Computed values

CC(C)O adsorbed on Ru(10-15); optB88-vdW//rev-vdW-DF2 (remark: the same calculation in rev-vdW-DF2 missed its lab check); reaction energy to form it from the gases CH₄, H₂O and H₂ 3.89 eV